DFT results

compound & case & method & remark & net areal density of Ir atoms added per cycle at 200 °C [atoms/nm²] & net areal density of Ir atoms added per cycle at 300 °C [atoms/nm²] \\
\hline
iridium thermal ALD on the Ir(111) surface by alternating Ir(acac)(CO)$_{2}$ and Si$_{2}$H$_{6}$ pulses & doses: 10 Pa for 2 s then 100 Pa for 10 s, with 5 s purges, acac: acetylacetonate & a mean-field microkinetic model on r2SCAN+rVV10//rev-vdW-DF2 (worse than guessing on published processes) & this model missed its lab check; the model has no sink for the precursor's carbon, so any that stays limits growth; no growth of Ir, with solid SiC favoured; that may be false, as this functional puts deposition too far uphill & 0.00 & 0.15 \\